N on Si's site near the interface of SiO2 on Si0.75Ge0.25(001) strained to Si, 3.8 Å into the Si0.75Ge0.25 from interface 1 by HISS (remark: one site in one model; the same calculation in HSE06 missed its lab check) -> thermodynamic charge transition level ε(0/-1) referenced to the Si0.75Ge0.25 valence band maximum 0.71 eV